Calculated properties

DFT (r2SCAN) run on Ar at the Σ5 (001) twist GB in bcc Mo, area per solute atom of 0.99 nm² (remark: not checked against measurements) finished: free surface segregation energy E_seg (bulk Mo substitutional reference, as-cleaved solute site, exothermic negative) = -8.26 eV